Task: estimate the DFT-PBEsol result for monoclinic Nb3Si5As in C2 (on the lattice of Nb3Ge5As).
Answer: density of states within about 0.2 eV of the Fermi level 0.340 states/eV per atom

Q: What does DFT-r2SCAN give for trigonal Cd3PbS2Te2 in P3m1?
A: The density is 5.588 g/cm³, the mean distance to the nearest neighbour is 2.710 Å, the lattice constant a is 4.358 Å, the lattice constant c is 15.61 Å and the mean distance from the Pb site to its 4 nearest neighbours is 3.055 Å.

Q: What does DFT-HSE06 give for rhombohedral AuYO2 in R-3m?
A: The calculated band gap is 3.64 eV.

Q: What does rev-vdW-DF2 give for 1T-hafnium(IV) sulfide (+1.5% uniaxial strain along [11-20])?
A: The volume is 22.4 Å³/atom.